| Compound | System | Functional | Remark | Result |
|---|---|---|---|---|
| HCHO* → HCO* + H* on Ir(111) precovered with 7.8 Cl/nm² | slab area 1.03 × 10⁻¹⁴ cm² per cell | rev-vdW-DF2 | this method missed its lab check on clean surfaces' barriers; the layer rearranges into a higher form than its reference, and a lower one may exist; an adsorbed state may be short-lived; the search may have missed a lower arrangement of the layer | intrinsic activation energy of the surface step, from the adsorbed reactant 0.35 eV |
| CH₂CHCH(ads) → CHCHCH(ads) + H(ads) on Al-terminated NiAl(100) | - | optB88-vdW//rev-vdW-DF2 | the same calculation in rev-vdW-DF2 missed its lab check | intrinsic activation energy of the surface step, from the adsorbed reactant 0.88 eV |
| dissociation of adsorbed AlCl₃ into adsorbed AlCl₂ and Cl on CH₂CHCH₂-precovered Al/Ir-terminated IrAl(110) (2.9 CH₂CHCH₂/nm²) | slab area 1.02 × 10⁻¹⁴ cm² per cell | r2SCAN+rVV10//rev-vdW-DF2 | the same calculation in rev-vdW-DF2 missed its lab check on clean surfaces' barriers; the saddle has no imaginary mode on a rigid slab | intrinsic activation energy of the surface step, from the adsorbed reactant 0.57 eV; transition-state energy relative to the gas-phase reactant -2.25 eV |
| C₂H₅* dissociation to C₂H₄* + H* on the (110) face of Al-terminated D0₂₃ (ZrAl3-type) ZrAl₃ | - | RPBE//rev-vdW-DF2 | - | intrinsic activation energy of the surface step, from the adsorbed reactant 1.35 eV |